formula & case & method & remark & length of the Cu-C bond to the dissociating ligand before dissociation [Å] & overall Wiberg-Mayer bond order between the leaving ligand and the rest of the complex & Bader charge of the leaving ligand in the reactant [e] & electronic bond dissociation energy without fragment relaxation [kJ/mol] \\
\hline
gas-phase reaction Cu(hfac)2(CO) → Cu(hfac)2 + CO & hfac: hexafluoroacetylacetonato & PBE0-D3(BJ) & a ligand is only loosely held & 2.708 & 0.06 & 0.03 & 19 \\